Calculated properties

With r²SCAN, we obtain for a Si dangling bond (backed by two C and one N) with added H near the interface of nitrided SiO2 on 4H-SiC(11-20) (interface 2, depth 0.7 Å on the 4H-SiC side) (remark: one site in one model; a lower structure may be missing; the same calculation in HSE06 missed its lab check) a binding energy (positive if bound) relative to interstitial H 6.8 Å into the 4H-SiC (Fermi level at the VBM of 4H-SiC) of 1.73 eV, a binding energy (positive if bound) relative to interstitial H 6.8 Å into the 4H-SiC (Fermi level at mid-gap of 4H-SiC) of 3.96 eV and a binding energy (positive if bound) relative to interstitial H 6.8 Å into the 4H-SiC (Fermi level at the CBM of 4H-SiC) of 2.60 eV.